DFT results

- ordered Ge0.5Si0.5O2 (#65), -0.8% biaxial strain parallel to (010): MACE-MPA-0 (machine-learned potential) total energy per atom referenced to zero strain 2.668 meV atom⁻¹, avg. in-plane stress (+ = tension) -6.128 GPa
- Mg2Zn3S3Te2 (R3m), -1% uniaxial strain along [1-100]: GGA-PBEsol total energy per atom referenced to zero strain 0.485 meV atom⁻¹, σ (uniaxial, tension positive) -0.646 GPa